DFT results

monoclinic hafnium(IV) oxide, Ca_Hf–Cu_i center, charge 0, spin 1/2, about C1 symmetry, nucleus: O with 1 Cu at 1.93 Å and 3 Hf at 2.14 to 2.21 Å, 1.93 Å from the atom with the most spin; DFT-HSE06; net p spin on the atom (in its PAW sphere) 0.072 electrons
beta-gallium sesquioxide (C2/m), Ca_Ga–Li_Ga center, charge -2, spin 1/2, on the Ga site with 4 O at a mean 1.84 Å and the Ga site with 6 O at a mean 2.00 Å, about C1 symmetry, nucleus: O with 2 Ga at 1.78 to 1.84 Å and 1 Li at 1.84 Å, 2.66 Å from the atom with the most spin; DFT-HSE06; net p spin on the atom (in its PAW sphere) 0.044 electrons
ordered Hf0.5Zr0.5O2 (Pc), N_O–Sc_Hf center, polar orthorhombic phase, Hf and Zr in alternate (001) planes, charge +3, spin 1/2, on the O site with 2 Hf and 1 Zr at a mean 2.11 Å, about C1 symmetry, nucleus: O with 1 N at 1.34 Å, 1 Sc at 2.14 Å, 1 Zr at 2.37 Å and 1 Hf at 2.85 Å, 1.34 Å from the atom with the most spin; DFT-HSE06; net p spin on the atom (in its PAW sphere) 0.152 electrons
alpha-aluminum(III) oxide, Rh_Al center, charge +2, spin 1, about C1 symmetry, nucleus: O with 4 Al at 1.85 to 2.02 Å, 3.48 Å from the atom with the most spin, mean of 2 alike; DFT-HSE06; net p spin on the atom (in its PAW sphere) 0.018 electrons
2H-aluminium nitride, Zn_Al–H_i center, charge +1, spin 1/2, about Cs symmetry, nucleus: N with 4 Al at 1.89 to 1.91 Å, 2.98 Å from the atom with the most spin, mean of 2 alike; DFT-HSE06; net p spin on the atom (in its PAW sphere) 0.035 electrons
β-trisilicon tetranitride, Ge_Si–Si_N center, charge +2, spin 1/2, on the N site with 3 Si at a mean 1.74 Å, about Cs symmetry, nucleus: N with 3 Si at 1.73 to 1.74 Å, 3.32 Å from the atom with the most spin, mean of 2 alike; DFT-HSE06; net p spin on the atom (in its PAW sphere) 0.019 electrons
wurtzite zinc monoxide, N_O–Na_Zn center, charge +2, spin 1, about C1 symmetry, nucleus: O with 1 N at 1.25 Å, 1 Zn at 2.11 Å and 1 Na at 2.21 Å, 1.25 Å from the atom with the most spin; DFT-HSE06; net p spin on the atom (in its PAW sphere) 0.494 electrons
MgO (magnesium monoxide) (Fm-3m), Ga_Mg–Na_Mg center, charge -1, spin 1/2, about C2v symmetry, nucleus: O with 5 Mg at 2.05 to 2.12 Å and 1 Ga at 2.19 Å, 2.19 Å from the atom with the most spin, mean of 2 alike; DFT-HSE06 (remark: this charge is never the stable one); net p spin on the atom (in its PAW sphere) 0.050 electrons
wurtzite gallium mononitride, B_Ga–Fe_Ga center, charge +1, spin 3, about C1 symmetry, nucleus: N with 3 Ga at 1.93 Å, 3.83 Å from the atom with the most spin; DFT-HSE06 (remark: a state with opposed spins is lower; not HSE06's ground state); net p spin on the atom (in its PAW sphere) 0.527 electrons
C (carbon) (Fd-3m), N_C–Va_C center, charge 0, spin 1/2, about Cs symmetry, nucleus: N with 3 C at 1.47 to 1.48 Å, part of the defect, 2.74 Å from the atom with the most spin; DFT-HSE06 (remark: may be spin-contaminated); net p spin on the atom (in its PAW sphere) 0.014 electrons
4H-carborundum (P63mc), Be_Si–Be_Si center, 4H polytype, charge -1, spin 1/2, on the hexagonal site of Si and the hexagonal site of Si, about C1 symmetry, nucleus: Be with 3 C at 1.73 to 1.89 Å, part of the defect, 2.17 Å from the atom with the most spin; DFT-HSE06; net p spin on the atom (in its PAW sphere) 0.033 electrons
h-boron nitride (P63/mmc), Mg_B–H_i center, at the measured lattice, charge +1, spin 1/2, about C1 symmetry, nucleus: N with 3 B at 1.44 to 1.46 Å, 2.42 Å from the atom with the most spin; DFT-HSE06; net p spin on the atom (in its PAW sphere) 0.035 electrons